Task: estimate the OFR2 result for Mg5SSe4 (space group Immm, No. 71).
Answer: atomic volume 19.4 A^3/atom

Q: What does r2SCAN give for SnGeSi (space group P-3m1, No. 164)?
A: The atomic volume is 25.6 A^3/atom.

Q: What does SOGGA give for Pt2PdSn (space group P4/mmm, No. 123)?
A: The atomic volume is 15.7 A^3/atom.

Q: What does GFN1-xTB (tight binding) give for ZrSnPt3Se10 (space group P3m1, No. 156) (pressurized to 3 GPa)?
A: The atomic volume is 19.3 A^3/atom.